PBEsol on r2SCAN geometries gives one impact of a neutral 25 eV Ar atom on bare monoclinic HfO2(-111) (incident at 55° from the normal, on a line that passes 1.80 Å from Hf 1.2 Å below the top and 1.58 Å from O 0.4 Å below the top, slab at 0 K, at the moment of the greatest force on the projectile) (remark: not checked against measurements; one trajectory, not a mean) an E_pot relative to the resting slab plus the isolated projectile of 9.02 eV.
PBEsol on r2SCAN+rVV10 geometries gives a free-standing (-111) slab of monoclinic (P21/c) HfO₂ with 6 cation layers (no surface passivation, Nd incorporated on Hf sites of the second cation layer from the top, 2 per 44 Å² cell along with 1 oxygen vacancy) (remark: the same calculation in r2SCAN+rVV10 missed its lab check; includes a move of the O vacancy to the surface) a neodymium segregation energy relative to the mid-slab position, negative values favorable of -0.439 eV per Nd.